Simulation summary

formula	theory	distance to the nearest Zn atom (at its lowest site) [Å]	height above the clean surface's outermost atom (at its lowest site) [Å]	Bader charge (at its lowest site) [e]	magnitude of its Hirshfeld spin moment (at its lowest site) [μB]
single W atom adsorbed on Zn(0001)	r2SCAN+rVV10	2.37	1.53	0.03	1.76